Computed values

w-AlN, pair made of Ca on the Al site and Ca on the Al site, charge -1, spin 1/2, about Cs symmetry, nucleus: Ca with 5 N at 2.17 to 2.81 Å, part of the defect, 2.27 Å from the atom with the most spin
functional: HSE06 hybrid DFT
remark: the isotropic part lacks core polarization
principal ⁴³Ca hyperfine value (smallest in size): 1.80 MHz
principal ⁴³Ca hyperfine value (middle in size): 2.03 MHz
principal ⁴³Ca hyperfine value (largest in size): -4.41 MHz